First-principles data

[GGA-PBEsol] SiO2(101) (α-cristobalite, 4.9 single silanols/nm²), band of the O-H stretch of hydrogen-bonded OH bonded to Ta (one mode per cell) at the reacting site after the step Ta-O-H* + HfCl4 → Ta-O-HfCl3* + HCl (earlier: TaCl5 binds at O-H and loses Cl as HCl, then H2O replaces the grafted group's Cl with OH, releasing HCl (four times)), 1.6 nm² supercell (remark: the product may have lower forms): mean bond length ⟨r⟩ of the stretching bonds = 0.999 Å